DFT results

[LAK on r²SCAN geometries] β-Ga2O3 (C2/m) with Ta on 2.5% of the Ga sites (9.5×10²⁰ cm⁻³), periodic array of neutral dopants, site beside 6 O, at the undoped r2SCAN lattice, site symmetry m, no spin-orbit coupling (remark: the same calculation in HSE06 missed its lab check): theoretical change in the band gap on doping (between the host-like band edges) = 0.020 eV
[LAK on r²SCAN geometries] wz-CdSe (P6_3mc) with In substituting on 6.25% of the Cd sites, 1.1×10²¹ cm⁻³, periodic array of neutral dopants, at the undoped r2SCAN+rVV10 lattice, no spin-orbit coupling (remark: the same calculation in HSE06 missed its lab check): theoretical change in the band gap on doping (between the host-like band edges) = -0.160 eV
[TASK on r²SCAN geometries] InAs (space group F-43m) doped with Sn to 1.1×10²¹ cm⁻³ (6.25% substitution of As), periodic array of neutral dopants, at the undoped r2SCAN+rVV10 lattice, no spin-orbit coupling (remark: the same calculation in HSE06 missed its lab check): theoretical change in the band gap on doping (between the host-like band edges) = -0.140 eV
[LAK on r²SCAN geometries] Si (Fd-3m) doped with 0.781 at.% substitutional Ti (3.9×10²⁰ cm⁻³), periodic array of neutral dopants, at the undoped r2SCAN lattice, no spin-orbit coupling (remark: the same calculation in HSE06 missed its lab check): theoretical change in the band gap on doping (between the host-like band edges) = -0.071 eV
[r2SCAN] cubic SrTiO3 (Pm-3m) doped with Zr on 3.7% of the Ti sites (6.2×10²⁰ cm⁻³), periodic array of neutral dopants, at the undoped r2SCAN lattice, no spin-orbit coupling (remark: the same calculation in HSE06 missed its lab check; forms that distort the whole host were lower): theoretical change in the band gap on doping (between the host-like band edges) = 0.035 eV
[r2SCAN] cerium-doped rutile GeO2 (P42/mnm), 4.17% Ge-site substitution, 1.5×10²¹ cm⁻³, periodic array of neutral dopants, at the undoped r2SCAN lattice, site symmetry mmm, no spin-orbit coupling (remark: the same calculation in HSE06 missed its lab check; another form is close in energy, and other methods may prefer it; other states lie between the host-like edges): theoretical change in the band gap on doping (between the host-like band edges) = 0.265 eV
[r2SCAN] GaP (F-43m) with Si on 3.12% of the Ga sites (7.7×10²⁰ cm⁻³), periodic array of neutral dopants, at the undoped r2SCAN lattice, no spin-orbit coupling (remark: the same calculation in HSE06 missed its lab check): theoretical change in the band gap on doping (between the host-like band edges) = -0.053 eV
[LAK on r²SCAN geometries] hexagonal GaN (P63mc) with Mn substituting for 2.78% of the Ga atoms (1.2×10²¹ cm⁻³), periodic array of neutral dopants, at the undoped r2SCAN lattice, site symmetry 3m, no spin-orbit coupling (remark: not checked against measurements): theoretical change in the band gap on doping (between the host-like band edges) = 0.131 eV